Calculated properties

When the (100) surface of Fe3Pt4Ni2 in C2/m (11.8 Å film) is calculated with HSE06, the mean density of states in a window of roughly ±0.2 eV centred on E$_{F}$ is 0.325 states/eV per atom and the electron spin polarization in an energy window around E$_{F}$ is -30.17 %.
We ran EAM (force field) on orthorhombic Ag$_{3}$W$_{5}$ in Immm, #71 (remark: doubtful: it relaxed to a cell whose proportions differ from the given one's by over 8%) and found that its incompressibility is 233 GPa.